Simulation summary

Pu3Co [Cmcm], (021) surface, ending in Pu over PuCo
functional: r2SCAN
vacuum work function: 2.6 eV

T′-La2CuO4, (103)-oriented surface, terminated by a half-occupied layer of O over O and La
functional: r2SCAN
change in distance of the outermost O atoms from the slab midplane on relaxation: -0.53 Å

tetragonal CaMnSn [P4/nmm], (100)-oriented surface, terminated by CaMnSn over CaMnSn
functional: r2SCAN
position of filled surface states above the valence band edge: 0.16 eV
tensile surface stress τ averaged over in-plane directions: 0.2 N/m

triclinic PtAuF6 [P-1], (100)-oriented surface, terminated by a half-occupied layer of AuF2 over F
functional: r2SCAN
calculated band gap at the surface: 0.44 eV

α-quartz SiO2 [P3221], C on the O site complexed with P on the Si site
functional: r2SCAN
remark: the host may rearrange around C_O–P_Si(+3); C_O–P_Si(+3) may not be converged
transition level ε(+/3+) measured from the VBM: -0.01 eV

monoclinic Cu2ZnSiTe3S [Cm], vacant Cu site
functional: r2SCAN with HSE06 band edges
transition level ε(−/0) measured from the VBM: 0.03 eV
transition level ε(−/0) measured down from the CBM: 1.07 eV

monoclinic Zn4V2O9 [P21], Mn on the Zn site, 2a position with (x, y, z) = (0.28, 0.7, 0.39)
functional: HSE06
transition level ε(2+/3+) measured from the VBM: 0.29 eV
transition level ε(2+/3+) measured down from the CBM: 3.70 eV
transition level ε(+/2+) measured from the VBM: 0.64 eV
transition level ε(+/2+) measured down from the CBM: 3.35 eV
transition level ε(0/+) measured from the VBM: 1.77 eV
transition level ε(0/+) measured down from the CBM: 2.22 eV

monoclinic Y2VO5 [C2/c], (110)-oriented surface, terminated by O over VO
functional: r2SCAN+U
tensile surface stress τ averaged over in-plane directions: 0.8 N/m

orthorhombic HgBeS2 [Pna21], interstitial Be
functional: r2SCAN with HSE06 band edges
unpaired electron number in the q = +2 state: 0.00
unpaired electron number in the q = +1 state: 1
unpaired electron number in the q = 0 state: 0.00

orthorhombic LaRhO3 [Pnma], (100)-oriented surface, terminated by 2 O over La
functional: r2SCAN
position of filled surface states above the valence band edge: 0.15 eV
unoccupied surface-state position below the conduction band edge: 0.25 eV
tensile surface stress τ averaged over in-plane directions: 0.9 N/m

corundum-type Ga2O3, S on the O site, under the most favorable growth conditions for the defect
functional: r2SCAN with HSE06 band edges
remark: further charges may be stable
ΔEf(q = +4) with the Fermi energy at the VBM: -3.34 eV
ΔEf(q = +3) with the Fermi energy at the VBM: -1.55 eV
ΔEf(q = +1) with the Fermi energy at the VBM: 1.27 eV
ΔEf(q = 0) with the Fermi energy at the VBM: 2.71 eV

orthorhombic Si2ON2 [Cmc21], C on the N site
functional: HSE06
transition level ε(0/+) measured from the VBM: 0.14 eV
transition level ε(0/+) measured down from the CBM: 6.45 eV
transition level ε(−/0) measured from the VBM: 2.69 eV
transition level ε(−/0) measured down from the CBM: 3.89 eV

triclinic RbNTeO3F4 [P-1], (100)-oriented surface, terminated by O over O, a half-occupied layer of N2F4 and Rb
functional: r2SCAN
change in distance of the outermost O atoms from the slab midplane on relaxation: -0.13 Å

tetragonal BaTiO3, W on the Ti site
functional: HSE06
remark: further charges may be stable; By its imaginary polar vibration the perfect crystal would distort at 0 K, and these numbers are for the undistorted form
emission FWHM at room temperature for hole capture in charge state +1: 0.65 eV

trigonal Y2ScN3 [P-3m1], interstitial N, under the most favorable growth conditions for the defect
functional: r2SCAN with HSE06 band edges
ΔEf(q = +3) with the Fermi energy at the VBM: 3.14 eV
ΔEf(q = +2) with the Fermi energy at the VBM: 2.96 eV
ΔEf(q = +1) with the Fermi energy at the VBM: 3.35 eV
ΔEf(q = 0) with the Fermi energy at the VBM: 4.13 eV
ΔEf(q = -1) with the Fermi energy at the VBM: 5.02 eV

monoclinic Sr3Al2As4 [C2/c], neutral vacant Al site, Al-rich
functional: r2SCAN+rVV10
defect formation enthalpy ΔHf: 3.7 eV